We ran r2SCAN on Ti3ZnN (#194) and found that its (ρλ)_max (worst transport axis) is 37.5 ×10⁻¹⁶ Ω m².
When Sc2Ni6Si (#164) is calculated with r2SCAN, the (ρλ)_max (worst transport axis) is 21.2 ×10⁻¹⁶ Ω m².
When YPd6Cu6 (#71) is calculated with r2SCAN, the (ρλ)_max (worst transport axis) is 18.3 ×10⁻¹⁶ Ω m².
When DyNi2B2C (#139) is calculated with r2SCAN, the (ρλ)_max (worst transport axis) is 12.1 ×10⁻¹⁶ Ω m².
We ran r2SCAN on Mg8PdAg2 (#12) and found that its (ρλ)_max (worst transport axis) is 15.8 ×10⁻¹⁶ Ω m².
We ran r2SCAN on VRh2Zn (#47) and found that its (ρλ)_max (worst transport axis) is 27.1 ×10⁻¹⁶ Ω m².
When NbCrP (#189) is calculated with r2SCAN, the (ρλ)_max (worst transport axis) is 34.2 ×10⁻¹⁶ Ω m².
When CaPd2Sb (#62) is calculated with r2SCAN, the (ρλ)_max (worst transport axis) is 51.1 ×10⁻¹⁶ Ω m².
When Ca4ZnIn3 (#123) is calculated with r2SCAN, the (ρλ)_max (worst transport axis) is 19.0 ×10⁻¹⁶ Ω m².
When Ni4Pt4Cu5 (#87) is calculated with r2SCAN, the (ρλ)_max (worst transport axis) is 14.5 ×10⁻¹⁶ Ω m² and the spin polarization of the current is 64 %.
When CoNi2 (#71) is calculated with r2SCAN, the (ρλ)_max (worst transport axis) is 9.26 ×10⁻¹⁶ Ω m² and the spin polarization of the current is 52 %.
We ran r2SCAN on Sc3PtZn3Si2 (#189) and found that its (ρλ)_max (worst transport axis) is 26.9 ×10⁻¹⁶ Ω m².